Computed values

Mg3Cr2O9 (Cmcm) was studied in r2SCAN, where its band strength A of the most intense infrared absorption equals 1333 km/mol per formula unit, its volume-normalised total infrared band strength equals 44.45 km/mol per Å³, its strength of the most intense infrared absorption line normalised to the summed strength of all lines equals 16 % and its maximum phonon frequency ω_max at the Gamma point (no NAC) equals 1023 cm^-1.